First-principles data

tetragonal CdGe4Se2Te3 (I4mm, tetragonal) by PBE => enthalpy of formation -0.16 eV/atom
C15 CaPt2 (Fd-3m) by PBE => a-axis length 7.710 Å, ρ 12.47 g/cc, average distance from each atom to its closest neighbor 2.883 Å [measured: a = 7.598 Å (Cu2Mg type)]